Simulation summary

At the RPBE//rev-vdW-DF2 level, the reaction CH2C(CH)CH2* → CH2C(C)CH2* + H* on Al/Ru-terminated RuAl(110) shows an energy barrier for the surface reaction from the adsorbed initial state of 0.66 eV. At the rev-vdW-DF2 level, the reaction HfCp2(NH)Cl* → HfCp2(NH)* + Cl* on Hf/N-terminated HfN(100) (remark: this method missed its lab check) shows an energy barrier for the surface reaction from the adsorbed initial state of 0.12 eV. According to rev-vdW-DF2, the reaction Al(Me-amd)Cl* → AlCl* + Me-amd* on Al-terminated NiAl(100) (Me-amd: N,N'-dimethylacetamidinate) (remark: this method missed its lab check) has an energy barrier for the surface reaction from the adsorbed initial state of 0.66 eV. At the optB88-vdW//rev-vdW-DF2 level, the transfer of CO from Ir(acac)(CO)* to the surface, forming Ir(acac)* and CO*, on Ir(100) (acac: acetylacetonate) (remark: the same calculation in rev-vdW-DF2 missed its lab check) shows an energy barrier for the surface reaction from the adsorbed initial state of 0.30 eV. According to r2SCAN+rVV10//rev-vdW-DF2, the elementary step *CH₃CH(CH₃)OH → *CH₃CH(CH₃)O + *H on Ru(0001) in the presence of 1.9 adsorbed MeCp per nm² (in-plane cell area 1.59 nm²) (remark: the same calculation in rev-vdW-DF2 missed its lab check on clean surfaces' barriers) has an energy barrier for the surface reaction from the adsorbed initial state of 0.63 eV. At the optB88-vdW//rev-vdW-DF2 level, CCHC* → CHC* + C* on C-precovered Rh(111) (4.0 C/nm²) (in-plane cell area 1.01 nm²) (remark: the same calculation in rev-vdW-DF2 missed its lab check on clean surfaces' barriers; the layer rearranges into a higher form than its reference, and a lower one may exist) shows an energy barrier for the surface reaction from the adsorbed initial state of 1.44 eV, a reverse reaction barrier with respect to separately adsorbed products of 0.84 eV and a difference in gas-referenced transition-state energy between the covered and clean surfaces (covered − clean) of 0.84 eV. At the RPBE//rev-vdW-DF2 level, the reaction Al(N(CH3)2)* → Al* + N(CH3)2* on Al-terminated D023-ZrAl3(110) (remark: the barrier may be too low, as DFT didn't follow the whole path) shows an energy barrier for the surface reaction from the adsorbed initial state of 0.48 eV. At the r2SCAN+rVV10//rev-vdW-DF2 level, the bond-breaking step CH₃OH* → CH₃* + OH* on Mo(110) with a pre-adsorbed (EtCp) layer of 2.3 nm⁻² (in-plane cell area 1.75 nm²) (remark: the same calculation in rev-vdW-DF2 missed its lab check on clean surfaces' barriers) shows an energy barrier for the surface reaction from the adsorbed initial state of 1.03 eV, a reverse reaction barrier with respect to separately adsorbed products of 3.28 eV and an ETS − E(gas-phase reactant) of 0.49 eV. At the r2SCAN+rVV10//rev-vdW-DF2 level, the reaction Ni(Me-amd)2* → Ni(CH3NC(CH3)NCH2)(Me-amd)* + H* on Ni/Si-terminated NiSi(111) precovered with 3.9 I per nm² (1.54 nm² cell, Me-amd: N,N'-dimethylacetamidinate) (remark: the same calculation in rev-vdW-DF2 missed its lab check on clean surfaces' barriers; the surface itself rearranges; the layer rearranges into a higher form than its reference, and a lower one may exist; an adsorbed state may be short-lived; it may split as it lands; the barrier may be far too high, as the path may not begin at the reactant's lowest pose) shows an energy barrier for the surface reaction from the adsorbed initial state of 1.24 eV. According to rev-vdW-DF2, the reaction iPr-amd* → CH3CH(CH3)NC(CH2)NCH(CH3)CH3* + H* on Co/Si-terminated CoSi2(110) (iPr-amd: N,N'-diisopropylacetamidinate) (remark: this method missed its lab check) has an energy barrier for the surface reaction from the adsorbed initial state of 1.01 eV. According to optB88-vdW//rev-vdW-DF2, the reaction CHC* → C2* + H* on Mo/Si-terminated tetragonal MoSi2(110) (remark: the same calculation in rev-vdW-DF2 missed its lab check) has an energy barrier for the surface reaction from the adsorbed initial state of 1.06 eV. According to RPBE//rev-vdW-DF2, Al(CH₃)₂Cl* → Al(CH₃)₂* + Cl* on the Al-terminated Al₃Ta(110) surface with 8.6 CH₃O/nm² preadsorbed (in-plane cell area 1.4 nm²) (remark: an adsorbed state may be short-lived; the layer has a lower arrangement that the search missed; the saddle has no imaginary mode on a rigid slab; the surface itself rearranges; the layer rearranges into a higher form than its reference, and a lower one may exist; the reactant is unbound in this method, so this means little) has an energy barrier for the surface reaction from the adsorbed initial state of 3.81 eV. According to RPBE//rev-vdW-DF2, the reaction CpH* → (Cp)* + H* on Al-terminated Ni2Al3(10-11) has an energy barrier for the surface reaction from the adsorbed initial state of 0.73 eV and an ETS − E(gas-phase reactant) of -0.30 eV. According to rev-vdW-DF2, CO₂(ads) → CO(ads) + O(ads) on Al/Cu-terminated θ-CuAl₂(101) (remark: this method missed its lab check; the surface itself rearranges) has an energy barrier for the surface reaction from the adsorbed initial state of 0.62 eV and an ETS − E(gas-phase reactant) of -0.12 eV. At the rev-vdW-DF2 level, the reaction SiI3CH3* → CH3* + SiI3* on Si-terminated ZrSi2(021) (axes c < a < b) (remark: this method missed its lab check; the path may rise further; only an estimate, as no saddle converged; further bonds break past the saddle) shows an energy barrier for the surface reaction from the adsorbed initial state of 0.13 eV and an ETS − E(gas-phase reactant) of -0.69 eV. According to rev-vdW-DF2, SiF₂(CH₃)₂* → SiF(CH₃)₂* + F* on Pt(111) (remark: this method missed its lab check) has an energy barrier for the surface reaction from the adsorbed initial state of 1.23 eV and an ETS − E(gas-phase reactant) of 0.83 eV.